DFT results

[MACE-MPA-0 (machine-learned potential)] TaCr3VN5 (Cm), +3.6% uniaxial strain along [010], other dimensions held: energy relative to the unstrained cell = 13.64 meV/atom, uniaxial stress, positive in tension = 13.00 GPa
[SevenNet-l3i5 (machine-learned potential)] W3Re (Pm-3n), -4.5% biaxial strain in the (001) plane, other dimensions held: energy relative to the unstrained cell = 152.7 meV/atom, mean in-plane stress, positive in tension = -39.04 GPa
[PBE] rhombohedral ordered Ge1.5Si1.5N4 (R3, #146), ε_[0001] = +1.5%, uniaxial: energy relative to the unstrained cell = 2.903 meV/atom, uniaxial stress, positive in tension = 5.975 GPa
[PBE] orthorhombic SrSnO3 (strontium tin oxide) (Imma, #74), +1.5% biaxial (001) strain at constant perpendicular cell length: energy relative to the unstrained cell = 5.526 meV/atom, mean in-plane stress, positive in tension = 4.391 GPa
[PBE] In2O3 (Pbcn), +1.5% biaxial strain in the (001) plane, other dimensions held: energy relative to the unstrained cell = 5.739 meV/atom, mean in-plane stress, positive in tension = 5.044 GPa
[PET-OMat-S (machine-learned potential)] orthorhombic TaVWN3 (Amm2, #38), ε_[001] = -2.4%, uniaxial: energy relative to the unstrained cell = 10.44 meV/atom, uniaxial stress, positive in tension = -13.98 GPa
[MACE-MPA-0 (machine-learned potential)] HfTiNb2N4 (P2/m), -1.5% biaxial strain in the (001) plane: energy relative to the unstrained cell = 5.541 meV/atom, mean in-plane stress, positive in tension = -5.756 GPa
[MACE-MPA-0 (machine-learned potential)] monoclinic PtPd4CoSi3 (Pm, #6), +2.25% [001]/[010] shear strain: energy relative to the unstrained cell = 1.624 meV/atom, shear stress = 1.633 GPa
[PBE] rhombohedral ordered Ga0.5Al0.5As0.5Sb0.5 (R3m, #160), ε_[0001] = +1.5%, uniaxial: energy relative to the unstrained cell = 1.861 meV/atom, uniaxial stress, positive in tension = 1.525 GPa
[PET-OMat-S (machine-learned potential)] monoclinic WMo5N6 (C2/m, #12), +1.5% [100]/[010] shear strain: energy relative to the unstrained cell = 1.911 meV/atom, shear stress = 3.979 GPa
[PET-OMat-S (machine-learned potential)] A15 triniobium germanide (Pm-3n, #223), (110)-plane biaxial strain: +1%: energy relative to the unstrained cell = 2.510 meV/atom, mean in-plane stress, positive in tension = 2.288 GPa
[PET-OMAD-S (machine-learned potential)] monoclinic ordered Co2Hf0.5Zr0.5Si2 (C2/m, #12), (100)-plane biaxial strain: +2%: energy relative to the unstrained cell = 10.38 meV/atom, mean in-plane stress, positive in tension = 6.145 GPa
[CHGNet 0.3.0 (machine-learned potential)] orthorhombic ordered W0.5Mo0.5 (Cmmm, #65), (100)-plane biaxial strain: +0.8%: energy relative to the unstrained cell = 1.855 meV/atom, mean in-plane stress, positive in tension = 2.215 GPa
[SevenNet-0 (machine-learned potential)] orthorhombic MgZnSiO4 (Imma, #74), uniaxial [001] strain of +2.4%, laterally clamped: energy relative to the unstrained cell = 4.571 meV/atom, uniaxial stress, positive in tension = 5.952 GPa
[rev-vdW-DF2] monoclinic ordered Sn0.2Ge0.8S0.2Se0.8 (C2/m, #12), (001)-plane biaxial strain: +1%: energy relative to the unstrained cell = 1.590 meV/atom, mean in-plane stress, positive in tension = 1.097 GPa
[RPBE] Sr2GaSbO6 (Fm-3m), +2% biaxial strain in the (110) plane: energy relative to the unstrained cell = 8.382 meV/atom, mean in-plane stress, positive in tension = 4.897 GPa
[PBE] PbSi2C3 (Imm2), +0.8% uniaxial strain along [010]: energy relative to the unstrained cell = 0.806 meV/atom, uniaxial stress, positive in tension = 2.641 GPa
[MACE-MPA-0 (machine-learned potential)] GeSn2N4 (P21/m), -2% uniaxial strain along [001]: energy relative to the unstrained cell = 2.121 meV/atom, uniaxial stress, positive in tension = -2.192 GPa
[GFN1-xTB (tight binding)] cubic ordered Ga0.75Al0.25N (P-43m, #215), ε_[111] = -1%, uniaxial: energy relative to the unstrained cell = 0.667 meV/atom, uniaxial stress, positive in tension = -1.683 GPa
[PBE] orthorhombic AuTe2I (Pmma, #51), ε_[001] = +0.5%, uniaxial: energy relative to the unstrained cell = 0.080 meV/atom, uniaxial stress, positive in tension = 0.161 GPa
[PBEsol] rhombohedral ordered Hg0.5Zn0.5Se0.5Te0.5 (R3m, #160), (10-10)-plane biaxial strain: -3%: energy relative to the unstrained cell = 13.31 meV/atom, mean in-plane stress, positive in tension = -2.486 GPa
[PET-MAD-S 1.6 (machine-learned potential)] monoclinic Ta3VO10 (Pm, #6), (001)-plane biaxial strain: +1.5%: energy relative to the unstrained cell = 4.460 meV/atom, mean in-plane stress, positive in tension = 3.427 GPa
[PBE+D3(BJ)] monoclinic HfSnSe4 (C2/m, #12), (100)-plane biaxial strain: +1.2%: energy relative to the unstrained cell = 2.619 meV/atom, mean in-plane stress, positive in tension = 1.425 GPa
[AM05] wurtzite InSb (P63mc), +2% biaxial strain in the (0001) plane, other dimensions held: energy relative to the unstrained cell = 8.841 meV/atom, mean in-plane stress, positive in tension = 1.829 GPa